Simulation summary

We ran GGA-PBEsol on BrEuMoO4 (C2/m, monoclinic) and found that its energy to lift an f electron into the empty bands, in the Hubbard-I limit is 8.2 eV. We ran GGA-PBEsol on Br6CeCs2Na double perovskite and found that its energy to lift an f electron into the empty bands, in the Hubbard-I limit is 3.7 eV. We ran GGA-PBEsol on EuHO (P4/nmm, tetragonal) and found that its energy to lift an f electron into the empty bands, in the Hubbard-I limit is 7.8 eV. When Tl3PrTe4 (R-3m) is calculated with GGA-PBEsol, the energy to lift an f electron into the empty bands, in the Hubbard-I limit is 4.6 eV. We ran GGA-PBEsol on the samarium mercury silicide Sm7Hg6Si2 (I4/mmm, tetragonal) and found that its energy to lift an f electron into the empty bands, in the Hubbard-I limit is 5.4 eV. When intermetallic Sm3Tl5 (Cmcm, orthorhombic) is calculated with GGA-PBEsol, the energy to lift an f electron into the empty bands, in the Hubbard-I limit is 5.7 eV. When EuH3O3 (P-1, triclinic) is calculated with GGA-PBEsol, the energy to lift an f electron into the empty bands, in the Hubbard-I limit is 8.4 eV. We ran GGA-PBEsol on the lithium europium sulfide LiEuS2 (R-3m, rhombohedral) and found that its energy to lift an f electron into the empty bands, in the Hubbard-I limit is 7.5 eV. When the europium titanium oxide Eu2TiO4 (I4/mmm, tetragonal) is calculated with GGA-PBEsol, the energy to lift an f electron into the empty bands, in the Hubbard-I limit is 1.7 eV. When the beryllium uranium nitride Be4UN4 (I4/m, tetragonal) is calculated with GGA-PBEsol, the energy to lift an f electron into the empty bands, in the Hubbard-I limit is 2.7 eV. We ran GGA-PBEsol on EuKNaNbO5 (P4/nmm, tetragonal) and found that its energy to lift an f electron into the empty bands, in the Hubbard-I limit is 8.3 eV. When the uranium nickel phosphide UNi2P2 (I4/mmm, tetragonal) is calculated with GGA-PBEsol, the energy to lift an f electron into the empty bands, in the Hubbard-I limit is 3.5 eV. When intermetallic Th3U2Pd2Pt13 (P4/mmm, tetragonal) is calculated with GGA-PBEsol, the energy to lift an f electron into the empty bands, in the Hubbard-I limit is 3.8 eV. We ran GGA-PBEsol on intermetallic Yb2NiCu (Amm2, orthorhombic) and found that its energy to lift an f electron into the empty bands, in the Hubbard-I limit is 5.9 eV. When the rubidium europium hafnium oxide RbEuHf2O6 (P-31m, trigonal) is calculated with GGA-PBEsol, the energy to lift an f electron into the empty bands, in the Hubbard-I limit is 7.8 eV. When the uranium tantalum tungsten nitride U2TaWN6 (C2/m, monoclinic) is calculated with GGA-PBEsol, the energy to lift an f electron into the empty bands, in the Hubbard-I limit is 3.4 eV. When the strontium ytterbium tantalum oxide Sr2YbTaO6 (P2_1/c, monoclinic) is calculated with GGA-PBEsol, the energy to lift an f electron into the empty bands, in the Hubbard-I limit is 6.8 eV. When EuLi2O4Si (I-42m, tetragonal) is calculated with GGA-PBEsol, the energy to lift an f electron into the empty bands, in the Hubbard-I limit is 2.8 eV. We ran GGA-PBEsol on UAsS (P4/nmm) and found that its energy to lift an f electron into the empty bands, in the Hubbard-I limit is 0.5 eV. When Eu3BiO6 (R3) is calculated with GGA-PBEsol, the energy to lift an f electron into the empty bands, in the Hubbard-I limit is 7.7 eV. We ran GGA-PBEsol on intermetallic SmGa4 (I4/mmm, tetragonal) and found that its energy to lift an f electron into the empty bands, in the Hubbard-I limit is 6.3 eV. When the ytterbium nickel phosphide YbNi4P2 (P4_2/mnm, tetragonal) is calculated with GGA-PBEsol, the energy to lift an f electron into the empty bands, in the Hubbard-I limit is 5.5 eV. When EuO4S (I-42m, tetragonal) is calculated with GGA-PBEsol, the energy to lift an f electron into the empty bands, in the Hubbard-I limit is 3.7 eV. When UN (R-3m) is calculated with GGA-PBEsol, the energy to lift an f electron into the empty bands, in the Hubbard-I limit is 3.4 eV. We ran GGA-PBEsol on ClEuO4Sb2 (P4/mmm, tetragonal) and found that its energy to lift an f electron into the empty bands, in the Hubbard-I limit is 7.7 eV. We ran GGA-PBEsol on the thulium aluminum silicide Tm5Al2Si (Fmmm, orthorhombic) and found that its energy to lift an f electron into the empty bands, in the Hubbard-I limit is 4.4 eV.